Simulation summary

Crystal	Symmetry	Case	Functional	Remark	⁶⁷Zn Fermi contact parameter a [MHz]	⁶⁷Zn dipolar hyperfine coupling T (A∥ = a_iso + 2T) [MHz]
wurtzite ZnO	P63mc	C on O's site, charge 0, spin 1, about C1 symmetry, nucleus: Zn with 3 O at 1.96 to 2.00 Å and 1 C at 2.01 Å, 2.01 Å from the atom with the most spin	DFT-HSE06	the isotropic part lacks core polarization	19.1	4.74